[r²SCAN+rVV10//rev-vdW-DF2] HCOOH on Cp-precovered Ru(10-15) (1.8 Cp/nm²), cell cross-section 1.69 nm^2 (remark: the same calculation in rev-vdW-DF2 missed its lab check on clean surfaces; an adsorbed state may be short-lived; the clean surface's cell may differ in width): change in adsorption energy from the clean surface (positive if weaker) = 0.17 eV
[rev-vdW-DF2] HI adsorbed on Mo(110) precovered with 1.7 C6H6 per nm², 1.75 nm² cell (remark: this method missed its lab check on clean surfaces; an adsorbed state may be short-lived; the clean surface's cell may differ in width): change in adsorption energy from the clean surface (positive if weaker) = 0.01 eV